Computed values

When an Al atom (bonded to 5 O at 1.76 to 2.22 Å; 2.4 Å from the defect's centre; 4.2 Å into the amorphous Al2O3 from the interface) at an O vacancy (charge +2; 3.0 Å into the amorphous Al2O3 from the interface) in a stack of amorphous ZrO2/amorphous Al2O3 heterostructure is calculated with HSE06 ΔSCF (remark: atoms' shifts narrowly missed their lab check; one small model of the interface; includes a wider rearrangement of the stack; the frozen core made Al's shifts 12% off in test molecules), the core-level Al 2p binding-energy shift (relative to the mean line inside the amorphous Al2O3 without the defect) is 0.65 eV.
When an Al_B-C_B pair in hexagonal boron nitride (at the measured lattice, charge +1, atom: Al with 4 N at 1.74 to 2.04 Å, part of the defect) is calculated with r2SCAN ΔSCF (remark: such values missed their lab check, which had only other elements), the core-level Al 2p binding-energy shift (relative to Al on B's site at charge 0) is 1.29 eV, the initial-state part of the Al 2p shift (relative to Al on B's site at charge 0) is 1.30 eV and the final-state (screening) part of the Al 2p shift (relative to Al on B's site at charge 0) is -0.01 eV.
When an Al atom (bonded to 3 O at 1.75 to 1.81 Å and 1 In at 2.89 Å; 1.6 Å from the defect's centre; 0.3 Å into the amorphous Al2O3 from the interface) at an O vacancy (charge 0; 0.6 Å into the amorphous In3GaZn2O8 from the interface) in a stack of amorphous Al2O3/amorphous In3GaZn2O8 heterostructure is calculated with PBEsol ΔSCF on HSE06 geometries (remark: atoms' shifts narrowly missed their lab check; one small model of the interface; the frozen core made Al's shifts 12% off in test molecules), the core-level Al 2p binding-energy shift (relative to the same atom without the defect) is -0.19 eV, the initial-state part of the Al 2p shift (relative to the same atom without the defect) is 0.66 eV and the final-state (screening) part of the Al 2p shift (relative to the same atom without the defect) is -0.85 eV.
We ran r2SCAN ΔSCF on an Al_La-Hf_La pair in A-lanthanum oxide (charge +1, atom: Al with 4 O at 1.77 to 1.81 Å, part of the defect) (remark: such values missed their lab check, which had only other elements) and found that its core-level Al 2p binding-energy shift (relative to Al on La's site at charge 0) is 0.02 eV, its initial-state part of the Al 2p shift (relative to Al on La's site at charge 0) is 0.00 eV and its final-state (screening) part of the Al 2p shift (relative to Al on La's site at charge 0) is 0.02 eV.
When the point defect Ir_i in α-alumina (charge +1, atom: Al with 4 O at 1.76 to 1.97 Å and 1 Ir at 2.20 Å, 2.2 Å from the defect) is calculated with r2SCAN ΔSCF (remark: such values missed their lab check, which had only other elements), the core-level Al 2p binding-energy shift (relative to the perfect crystal) is -0.48 eV, the initial-state part of the Al 2p shift (relative to the perfect crystal) is 0.02 eV and the final-state (screening) part of the Al 2p shift (relative to the perfect crystal) is -0.50 eV.
We ran PBEsol ΔSCF on r2SCAN geometries on an Al atom (bonded to 3 O at 1.73 to 1.78 Å and 1 N at 1.84 Å; bonded to the added N; 3.0 Å into the amorphous Al2O3 from the electrode's outer plane) at N on O's site (1.2 Å outside the electrode's outer plane) in a stack of amorphous Al2O3 sandwiched between W(110) electrodes with 6.2 additional O atoms/nm² (remark: atoms' shifts narrowly missed their lab check; one small model of the interface; the stack has a lower, rebuilt form; the shift's zero is unsure by a few tenths of an eV; the frozen core made Al's shifts 12% off in test molecules) and found that its core-level Al 2p binding-energy shift (relative to the mean line 3 to 5.5 Å from the metal in the amorphous Al2O3 without the defect) is -1.07 eV, its initial-state part of the Al 2p shift (relative to the mean line 3 to 5.5 Å from the metal in the amorphous Al2O3 without the defect) is -0.90 eV and its final-state (screening) part of the Al 2p shift (relative to the mean line 3 to 5.5 Å from the metal in the amorphous Al2O3 without the defect) is -0.17 eV.
We ran PBEsol ΔSCF on r2SCAN geometries on an Al atom (bonded to 4 O at 1.70 to 1.82 Å; 5.2 Å into the amorphous Al2O3 from the electrode's outer plane) in a stack of Mo(110)/a-Al2O3/Mo(110) (remark: atoms' shifts narrowly missed their lab check; one small model of the interface; the stack has a lower, rebuilt form; the shift's zero is unsure by a few tenths of an eV; the frozen core made Al's shifts 12% off in test molecules) and found that its core-level Al 2p binding-energy shift (relative to the mean line 3 to 5.5 Å from the metal in the amorphous Al2O3) is -0.21 eV, its initial-state part of the Al 2p shift (relative to the mean line 3 to 5.5 Å from the metal in the amorphous Al2O3) is -0.29 eV and its final-state (screening) part of the Al 2p shift (relative to the mean line 3 to 5.5 Å from the metal in the amorphous Al2O3) is 0.08 eV.
When Al on Si's site next to P on Si's site in HfSiO4 (I41/amd) (charge 0, atom: Al with 4 O at 1.72 to 1.73 Å, part of the defect) is calculated with PBEsol ΔSCF on r2SCAN geometries (remark: such values missed their lab check, which had only other elements), the core-level Al 2p binding-energy shift (relative to Al on Si's site at charge -1) is 0.28 eV.
We ran HSE06 ΔSCF on an Al atom (bonded to 1 H at 1.76 Å and 4 N at 1.93 to 2.00 Å; bonded to the added H; 1.6 Å into the Al0.25Ga0.75N from the interface at the Ga face (0001) of GaN) at interstitial H (charge -1; 2.3 Å into the Al0.25Ga0.75N from the interface at the Ga face (0001) of GaN) in a stack of pseudomorphic Al0.25Ga0.75N on GaN(0001) (remark: atoms' shifts narrowly missed their lab check; one small model of the interface; the alloy is an ordered stand-in; the frozen core made Al's shifts 12% off in test molecules) and found that its core-level Al 2p binding-energy shift (relative to the mean line inside the Al0.25Ga0.75N without the defect) is -0.59 eV.
We ran HSE06 ΔSCF on an Al atom (bonded to 3 N at 1.87 to 1.88 Å and 1 Se at 2.38 Å; bonded to the added Se; 1.0 Å into the Al0.25Ga0.75N from the interface at the metal face (0001) of Al0.25Ga0.75N) at an N dangling bond (backed by two Si and one Al) with Se in place of the N (charge +1; spin moment 1 μB; 1.4 Å into the amorphous Si3N4 from the interface at the metal face (0001) of Al0.25Ga0.75N) in a stack of Si3N4 on polar-face Al0.25Ga0.75N (remark: atoms' shifts narrowly missed their lab check; one small model of the interface; the mean of any spin-split line; its carriers may lie in a trap of the stack's own; the frozen core made Al's shifts 12% off in test molecules) and found that its core-level Al 2p binding-energy shift (relative to the same atom without the defect) is -0.01 eV.
When an Al_Hf-F_O pair in ordered Hf0.5Zr0.5O2 (Pc, #7) (polar orthorhombic phase, Hf and Zr in alternate (001) planes, charge -2, on the O site with 2 Hf at 2.04 to 2.13 Å and 1 Zr at 2.17 Å, atom: Al with 5 O at 1.89 to 2.00 Å and 1 F at 1.92 Å, part of the defect) is calculated with PBEsol ΔSCF on r2SCAN geometries (remark: such values missed their lab check, which had only other elements), the core-level Al 2p binding-energy shift (relative to Al on Hf's site at charge -1) is 0.02 eV.
When an Al atom (bonded to 5 O at 1.86 to 1.98 Å; 1.8 Å from the defect's centre; 4.8 Å into the amorphous Al2O3 from the interface) at an O vacancy (charge 0; 4.3 Å into the amorphous Al2O3 from the interface) in a stack of Al2O3/Si(001) stack is calculated with PBEsol ΔSCF on HSE06 geometries (remark: atoms' shifts narrowly missed their lab check; one small model of the interface; the frozen core made Al's shifts 12% off in test molecules), the core-level Al 2p binding-energy shift (relative to the same atom without the defect) is -0.13 eV, the initial-state part of the Al 2p shift (relative to the same atom without the defect) is 0.27 eV and the final-state (screening) part of the Al 2p shift (relative to the same atom without the defect) is -0.40 eV.
We ran HSE06 ΔSCF on r2SCAN geometries on O on As's site next to interstitial H in zinc-blende AlAs (F-43m) (charge +2, atom: Al with 1 O at 1.93 Å and 3 As at 2.42 to 2.52 Å, 1.9 Å from the defect) (remark: such values missed their lab check, which had only other elements; one k-point can split like atoms by about 0.3 eV) and found that its core-level Al 2p binding-energy shift (relative to the perfect crystal) is 1.38 eV.
When an Al atom (bonded to 5 O at 1.81 to 1.98 Å and 1 F at 2.10 Å; bonded to the added F; 1.8 Å into the amorphous Al2O3 from the interface at the Ga face (0001) of Al0.25Ga0.75N) at an O vacancy with added F (charge +1; 0.8 Å into the amorphous Al2O3 from the interface at the Ga face (0001) of Al0.25Ga0.75N) in a stack of Al2O3 on Al0.25Ga0.75N(0001) is calculated with r2SCAN ΔSCF on HSE06 geometries (remark: atoms' shifts narrowly missed their lab check; one small model of the interface; the glass has partly ordered; the frozen core made Al's shifts 12% off in test molecules; includes this model's interface dipole), the core-level Al 2p binding-energy shift (relative to the mean line inside the Al0.25Ga0.75N without the defect) is 1.71 eV.
We ran LAK ΔSCF on r2SCAN geometries on an Al atom (bonded to 3 O at 1.75 to 1.86 Å and 1 N at 1.83 Å; bonded to the added N; 2.9 Å into the amorphous Al2O3 from the electrode's outer plane) at N on O's site (1.9 Å into the amorphous Al2O3 from the electrode's outer plane) in a stack of TiN(001)/a-Al2O3/TiN(001) MIM structure with 5.2 added oxygen atoms per nm² (remark: atoms' shifts narrowly missed their lab check; one small model of the interface; the stack has a lower, rebuilt form; the shift's zero is unsure by a few tenths of an eV; the frozen core made Al's shifts 12% off in test molecules) and found that its core-level Al 2p binding-energy shift (relative to the mean line 3 to 5.5 Å from the metal in the amorphous Al2O3 without the defect) is -0.87 eV.
When an Al atom (bonded to 1 H at 1.63 Å and 3 O at 1.71 to 1.74 Å; bonded to the added H; 2.3 Å into the amorphous Al2O3 from the interface) at an O vacancy with added 2 H (charge 0; 2.2 Å into the amorphous Al2O3 from the interface) in a stack of amorphous Al2O3/amorphous SiO2 heterostructure is calculated with HSE06 ΔSCF (remark: atoms' shifts narrowly missed their lab check; one small model of the interface; the frozen core made Al's shifts 12% off in test molecules), the core-level Al 2p binding-energy shift (relative to the mean line inside the amorphous Al2O3 without the defect) is -0.56 eV.